First-principles data

Sr2AuGa (R3m) was studied in HSE06 (remark: doubtful: it includes the strain energy of another functional's geometry), where its formation energy equals -0.53 eV/atom.
ordered Sr0.5Ca0.5Bi3 (Amm2) was studied in r2SCAN (remark: doubtful: it includes the strain energy of another functional's geometry), where its formation energy equals -0.43 eV/atom.
Within N12, Sr2CaB2Se6 (C2/m) is found to have a formation energy of -0.97 eV/atom.
Within PBEsol, Cd3ZnS3Te (Amm2) is found to have a formation energy of -0.40 eV/atom.